Computed values

r2SCAN meta-GGA predicts that tetragonal Ti₂Ag in I4/mmm has a plasma energy of 4.0 eV, a root mean square Fermi speed of 0.45 ×10⁶ m/s, a coupling weighted logarithmic mean phonon energy of 16 meV, a coupling weighted root mean square phonon energy of 21 meV, a lambda times mean square phonon energy of 130 meV² and a phonon energy below which half of lambda lies of 18 meV.
r2SCAN meta-GGA gives Hf2Ni in I4/mcm a plasma energy of 2.0 eV, a root mean square Fermi speed of 0.24 ×10⁶ m/s, a coupling weighted logarithmic mean phonon energy of 8.9 meV, a coupling weighted root mean square phonon energy of 12 meV, a lambda times mean square phonon energy of 54 meV² and a phonon energy below which half of lambda lies of 10 meV.
r2SCAN meta-GGA predicts that CsCl-type NdTl has a plasma energy of 3.5 eV, a root mean square Fermi speed of 0.46 ×10⁶ m/s, a states of both spins at Fermi level of 0.67 per eV per atom, an electron phonon coupling lambda of 0.28, a transport electron phonon coupling of 0.42 and a phonon energy below which half of the transport coupling lies of 6.4 meV.
PBEsol with spin–orbit coupling gives hexagonal Y₃Rh₂PdSn₃ in P6̄2m a plasma energy of 3.4 eV, a root mean square Fermi speed of 0.47 ×10⁶ m/s, a coupling weighted logarithmic mean phonon energy of 12 meV, a coupling weighted root mean square phonon energy of 14 meV, a lambda times mean square phonon energy of 59 meV² and a phonon energy below which half of lambda lies of 13 meV.